DFT results

| Compound | Space group | Case | Theory | Remark | Substitution energy [eV] |
|---|---|---|---|---|---|
| Ge2LuO8Ta | I-4 | N replacing O (site 2 of 2), substitution level 1/16 | hybrid DFT (HSE06) | - | 4.7 |
| In3Se4 | R-3m | Be replacing In (3-fold site), substitution level 1/12 | PET-OMat-S (machine-learned potential) | doubtful: it includes the strain energy of another functional's geometry | 0.0 |
| Mo3Se7TeTi | P1 | Cl replacing Se (site 3 of 7), substitution level 1/14 | OFR2 | doubtful: it includes the strain energy of another functional's geometry | 0.1 |
| ordered PtS0.5SeTe0.5 | Cm | I replacing S (site 1 of 2), substitution level 1/6 | r2SCAN+D3(BJ) | - | 0.8 |
| AsCaNi4P2 | P4/mmm | Sb replacing P, substitution level 1/8 | DFT-PBEsol | - | 1.3 |
| AgCu4Zn8 | C2/m | Au replacing Zn (12-fold site), substitution level 1/16 | DFT-PBEsol | - | -0.1 |
| Ba2O9V3 | P2_1 | La replacing Ba (10-fold site), substitution level 1/4 | DFT-PBEsol | - | -1.4 |
| Ca3Ag2Al7 | R-3m | Cd substituting for Ag, 1 in 8 | hybrid DFT (HSE06) | - | 0.4 |
| BaO3Sn2 | Pca2_1 | N replacing O (site 2 of 3), substitution level 1/12 | PBEsol+D3(BJ) | doubtful: it includes the strain energy of another functional's geometry | 3.9 |
| Ba3P4Zn2 | C2/m | In replacing Zn, substitution level 1/8 | PET-OMat-S (machine-learned potential) | - | 0.5 |
| AsCa2GaGe | P2_1/m | Sb replacing Ge, substitution level 1/6 | DFT (LDA) | doubtful: it includes the strain energy of another functional's geometry | -0.5 |
| ordered Hf0.2Zr0.6Ti0.2N | I4mm | S replacing N (next to 4 Hf and 2 Zr), substitution level 1/25 | DFT-PBEsol | doubtful: two programs disagree under PBEsol | 2.7 |
| Ge6Sn | P-1 | Si replacing Sn, substitution level 1/4 | SevenNet-l3i5 (machine-learned potential) | - | 0.0 |
| AlB2LuO6 | R-3 | Cl replacing O, substitution level 1/24 | DFT-PBEsol | - | 6.6 |
| AsCaPSrZn | Cmc2_1 | In replacing Zn, substitution level 1/6 | hybrid DFT (HSE06) | doubtful: it includes the strain energy of another functional's geometry | 1.4 |
| Ca3ZnAl3Sn2 | P31m | Sb substituting for Sn, 1 in 12 | DFT (LDA) | doubtful: it includes the strain energy of another functional's geometry | -0.5 |
| C6Hf4NbTi | P3m1 | vanadium replacing Hf (site 1 of 4), substitution level 1/16 | DFT-PBEsol | - | 1.6 |
| Cd6STe6Zn | P1 | Cu replacing Cd (site 3 of 6), substitution level 1/12 | PET-OMat-S (machine-learned potential) | - | 0.9 |
| ordered GaP0.75As0.25 | Cmc2_1 | Si replacing As, substitution level 1/4 | hybrid DFT (HSE06) | - | 2.0 |
| ordered Hf0.5Zr0.5B2 | P6/mmm | Ti replacing Zr, substitution level 1/4 | DFT-PBEsol | - | 0.3 |
| filled skutterudite Ge12Pt4Sr | - | Ga replacing Ge, substitution level 1/24 | hybrid DFT (HSE06) | doubtful: this method may have relaxed the cell to another structure than the given one | 0.0 |
| Mg2Cd2ZnTe5 | Cm | As substituting for Te (site 1 of 5), 1 in 15 | PET-OMat-S (machine-learned potential) | - | 1.4 |
| herzenbergite (SSn) | - | Se replacing S, substitution level 1/16 | r2SCAN+SOC | doubtful: it includes the strain energy of another functional's geometry | 0.1 |
| monoclinic O3W | P2_1/c | Co replacing W (site 1 of 2), substitution level 1/8 | DFT-PBEsol | - | 9.0 |
| K2O3Pb2 | I2_13 | Ga replacing Pb, substitution level 1/8 | MACE-MPA-0 (machine-learned potential) | - | -0.9 |
| CrFeIr2 | Pmm2 | Mn replacing Cr, substitution level 1/8 | SevenNet-0 (machine-learned potential) | - | 0.0 |
| τ-MnAl | P4/mmm | Fe substituting for Mn, 1 in 16 | BEEF-vdW | doubtful: it includes the strain energy of another functional's geometry | 0.2 |
| Nb2TiVO8 | Imm2 | S substituting for O (site 1 of 4), 1 in 24 | DFT (r2SCAN) | - | 4.2 |
| 6H-CSi | - | Be replacing Si (site 3 of 3), substitution level 1/24 | DFT (r2SCAN) | - | 3.8 |
| CoLi2S4Sn | Pc | Na replacing Li (site 2 of 2), substitution level 1/8 | PET-OMat-S (machine-learned potential) | - | 0.5 |
| ordered Sn0.5Ge0.5Se0.25Te0.75 | R3m | Au replacing Ge (next to 3 Se and 3 Te), substitution level 1/8 | rev-vdW-DF2 | - | 1.0 |
| Hf4InN3 | P6_3/mmc | C replacing N (site 2 of 2), substitution level 1/18 | r2SCAN+D3(BJ)-ATM | - | 1.0 |